Atomic site-swapping disorder in trivanadium silicide in Pm-3n (degree of long-range order η = 0.75, 1 for perfect order, 0 for a random alloy) was studied in r2SCAN on PBEsol geometries, where its approx. V share of PDOS(EF) equals 100 % and its approx. Si share of PDOS(EF) equals 0.0 %.
Within r2SCAN on PBEsol geometries, randomly placed Nb atoms on Al sites in Al3Nb in I4/mmm (D022 structure, 12.0 per 100 lattice sites, or 16% of the Al sites) is found to have an approx. Al share of PDOS(EF) of 9 % and an approx. Nb share of PDOS(EF) of 91 %.